monoclinic HfO$_{2}$, Ru dopant on a Hf site ($\mathrm{Ru_{Hf}}$), charge +1, spin 3/2, about C1 symmetry, nucleus: Hf with 7 O at 2.03 to 2.22 Å, 3.18 Å from the atom with the most spin
functional: hybrid DFT (HSE06)
remark: hardly checked against measurements for such a metal; the isotropic part lacks core polarization
¹⁷⁷Hf isotropic hyperfine parameter a$_{iso}$: 9.02 MHz
¹⁷⁷Hf dipolar HFC A$_{dip}$ (A∥ = A$_{iso}$ + 2A_dip): 0.81 MHz